DFT results

Calculations on Mg3NiTi4N8 (#166) with r2SCAN yield a calculated bandgap energy of 0.8 eV.
Calculations on Ru4Zn2Si3 (#139) with r2SCAN yield a calculated bandgap energy of 0.0 eV.
Calculations on corundum-type gallia with evGW0 yield a calculated bandgap energy of 5.5 eV. When it is measured, the band gap is 5.1 eV (α, corundum).
With r2SCAN, we obtain for Y2SnTe (#166) a calculated bandgap energy of 0.0 eV.
Calculations on Na21Sr2O(CN2)11(NH2) (#8) with r2SCAN+rVV10 yield a calculated bandgap energy of 3.3 eV.
Calculations on Sr7Pb2Ta2N6 (#5) with HSE06 yield a calculated bandgap energy of 0.7 eV.
With HSE06, we obtain for CsY2CuSe4 (#63) a calculated bandgap energy of 1.8 eV.
Calculations on BaAs (#189) with HSE06 yield a calculated bandgap energy of 0.9 eV.
With HSE06, we obtain for Ta2FeCoGeSb (#24) a calculated bandgap energy of 1.2 eV.
Calculations on RbIr4Al3Sb (#129) with r2SCAN+rVV10 yield a calculated bandgap energy of 0.0 eV.
With HSE06, we obtain for CsGaSe2-mC16 (#15) a calculated bandgap energy of 3.5 eV.
With HSE06, we obtain for K2TaNbO6 (P4mm) a calculated bandgap energy of 3.0 eV. Experiment gives KTa0.5Nb0.5O3 (alloy) a band gap of 3.6 eV.
Calculations on RuZn2H6 (R-3) with HSE06 yield a calculated bandgap energy of 3.9 eV.
With r2SCAN+rVV10, we obtain for Si2(CN2)N2 (#41) a calculated bandgap energy of 4.9 eV.
Calculations on ReI3 (Pmmn) with HSE06 yield a calculated bandgap energy of 0.8 eV.
Calculations on Nd2MoTe4O14 (#2) with HSE06 (remark: 4f levels left out) yield a calculated bandgap energy of 4.4 eV.